Er2Pt on an AlN(000-1) substrate | r²SCAN | interfacial energy γ 1.24 J/m²
monolayer MoSe2 on Hf(0001) | r2SCAN+rVV10 with HSE06 band edges (remark: this method failed a lab check: a barrier's change between two contacts, against spectra) | n-type Schottky barrier 0.753 eV | p-type Schottky barrier 1.052 eV
In(110) grown on InGaP2(100) [zincblende (110)] | r2SCAN+rVV10 | shortest interatomic distance across the interface 2.57 Å | interface dipole Δ -0.84 eV
Sr3Al/a-Al2O3 | r²SCAN (remark: a learned potential made the glass) | vacuum work function of the electrode cleaved from the insulator 2.622 eV
ScPdSb(100)/MgSe2(100) stack | r2SCAN+rVV10 with HSE06 band edges | valence band offset ΔE_v (positive if lower in MgSe2) 1.91 eV | conduction band offset ΔE_c (positive if lower in MgSe2) -0.35 eV
Hf5Ge3 on a diamond(111) substrate | r²SCAN | interfacial energy γ 3.40 J/m²
amorphous Sr0.9Tb0.1O1.05 on GaN | dielectric-dependent PBE0 (remark: a learned potential made the glass; 4f levels left out) | calculated band-gap energy of the gate insulator 4.159 eV
GaN–a-LuTaO4 interface | r²SCAN (remark: a learned potential made the glass) | ρ (insulator) 8.455 g/cm³ | insulator's high-frequency relative permittivity ε_∞ 3.914
ZnO(10-10) grown on cubic ZrO2(111) | r2SCAN+rVV10 | work of separation 1.33 J/m² | shortest interatomic distance across the interface 1.95 Å | interface dipole Δ -0.26 eV
BaHfxTi1−xO3 (x = 0.25)–BaSnO3 heterointerface grown on BaSnO3(001) | a dielectric-dependent hybrid + SOC (remark: this method failed a lab check: barrier for electrons) | conduction band offset ΔE_c (positive if lower in BaHf0.25Ti0.75O3) -0.924 eV
4H-SiC–a-Sn0.6Hf0.4O2 interface | r²SCAN (remark: a learned potential made the glass) | ρ (insulator) 7.085 g/cm³ | insulator's high-frequency relative permittivity ε_∞ 3.920
Ba2HfS4(101)/LiTaO3(11-20) stack | r2SCAN+rVV10 with HSE06 band edges | valence band offset ΔE_v (positive if lower in LiTaO3) 2.59 eV | conduction band offset ΔE_c (positive if lower in LiTaO3) -1.03 eV
Ge(110)/ZnSnAs2(110) stack | r2SCAN+rVV10 (remark: not checked against measurements) | valence band offset ΔE_v (positive if lower in ZnSnAs2) 0.41 eV | conduction band offset ΔE_c (positive if lower in ZnSnAs2) 0.50 eV
crystalline Zr3AlC4/a-ZrO2, with 7 O/nm² at the interface | r²SCAN (remark: a learned potential made the glass) | vacuum work function of the electrode cleaved from the insulator 5.091 eV
cubic HfO2(111)/SrY2O4(100) stack | r2SCAN+rVV10 with HSE06 band edges | valence band offset ΔE_v (positive if lower in SrY2O4) -1.04 eV | conduction band offset ΔE_c (positive if lower in SrY2O4) -0.91 eV
vertical MoTeS/HfS2 heterostructure of monolayers | r2SCAN+rVV10 | interfacial binding energy (E_b) 15.60 meV/Å² | separation between the two sheets 3.331 Å | interface dipole Δ 0.006 eV
film of Al(111) on KCl(001) (rock salt structure) | r2SCAN+rVV10 with HSE06 band edges | n-type Schottky barrier 2.55 eV
Fm-3m LaSe(100) on F-43m GaSb(100) | r2SCAN+rVV10 with HSE06 band edges (remark: this method failed a lab check: a barrier's change between two metals on one substrate) | n-type Schottky barrier 0.23 eV | p-type Schottky barrier 0.39 eV
VN(100) grown on NdOBr(001) | r2SCAN+rVV10 | shortest interatomic distance across the interface 3.04 Å | interface dipole Δ 0.36 eV
Cu(100)/GeAsSe(001) interface | r2SCAN+rVV10 with HSE06 band edges (remark: this method failed a lab check: a barrier's change between two metals on one substrate) | n-type Schottky barrier 0.91 eV | p-type Schottky barrier 1.37 eV
I41/amd BaCu2O2(100) on R-3 MgPSe3(0001) | r2SCAN+rVV10 with HSE06 band edges | valence band offset ΔE_v (positive if lower in MgPSe3) 1.23 eV | conduction band offset ΔE_c (positive if lower in MgPSe3) 0.82 eV
ScPt on a Si(111) substrate | r²SCAN | interfacial energy γ 0.19 J/m²
Pnma SrNbO3(100) on P-4m2 InGaSb2(100) [zincblende (110)] | r2SCAN+rVV10 | shortest interatomic distance across the interface 2.65 Å | interface dipole Δ -0.66 eV
LaGa2 on an AlGaN2(0001) substrate | r2SCAN with HSE06 band edges (remark: this method failed its lab check) | n-type Schottky barrier 0.94 eV | p-type Schottky barrier 3.25 eV
Ga substituting for Si at the NiSi(010)/Si(001) interface, areal density 1.69 × 10¹⁴ cm⁻² | HSE (remark: an idealized interface; the same calculation in r2SCAN failed its lab check) | energy change on moving the impurity from bulk silicon to the interface -1.23 eV | bulk-to-interface segregation energy ΔE_seg (NiSi bulk reference) -0.23 eV | dopant energy difference (NiSi interior minus Si interior) -0.99 eV | change in electron barrier height upon doping 0.03 eV
VIr3 on a GaN(10-10) substrate | r2SCAN with HSE06 band edges (remark: this method failed its lab check) | n-type Schottky barrier 1.03 eV | p-type Schottky barrier 2.12 eV
Hf2Au on a SiGe(110) substrate | r²SCAN | interfacial energy γ 0.38 J/m²
YB12(100) grown on Nb3Si(100) | r2SCAN+rVV10 | work of separation 4.54 J/m² | shortest interatomic distance across the interface 2.04 Å | work function of YB12 minus that of Nb3Si 1.34 eV
ZrGe2 on a Ge(001) substrate | r²SCAN | interfacial energy γ 1.04 J/m²
Pbca ZnAs(010) on R-3m Sr3V2O8(01-12) | r2SCAN+rVV10 | work of separation 0.75 J/m² | shortest interatomic distance across the interface 1.94 Å | interface dipole Δ 1.06 eV
ScAl3N4(010) grown on MoN(11-20) | r2SCAN+rVV10 (remark: an idealized interface; this method failed its lab check) | relaxed-ion inverse interface capacitance -0.3 m²/F | added EOT (electronic + ionic response) -0.1 Å
Zr5Te4(110)/AlAs(110) interface | r2SCAN+rVV10 with HSE06 band edges (remark: this method failed a lab check: a barrier's change between two metals on one substrate) | n-type Schottky barrier 0.87 eV | p-type Schottky barrier 1.11 eV